PBE run on tetragonal LaPbSn₂ [P4/mmm] finished: bulk modulus K = 52 GPa
LDA run on orthorhombic Pb₂ZrTiO₆ (PZT 50/50) [Amm2] finished: hole effective mass (harmonic mean over directions) = 0.526 m_e
PBEsol run on Ga2NP [Pmn21] finished: computed Eg = 0.00 eV
PBE run on In2AlAs3 [P3m1], neutral As vacancy (site 1 of 6), 48-atom cell finished: average outward breathing displacement of the defect's nearest neighbours = -0.078 Å, greatest distance moved by any host atom = 0.872 Å
PBEsol run on CsCl-type CuY, (110) surface, t_film = 7.3 Å finished: electronic density of states near the Fermi level (within about 0.2 eV) = 0.873 states/eV per atom
PET-OMat-S (machine-learned potential) run on HfSnO4 [Cmmm], (010) surface, 10.2 Å film finished: surface energy γ = 1.24 J m⁻²
MS2 run on Al4TeSeSO, sheet (remark: doubtful) finished: valence band maximum below the vacuum level = 4.77 eV
PBE run on tetragonal CdPbPt [P4/nmm], (100) surface, t_film = 14.2 Å finished: E_vac − EF = 4.03 eV